Computed values

We ran r2SCAN on Y₂CS (R3̄m, rhombohedral) and found that its low-frequency dielectric constant is 58.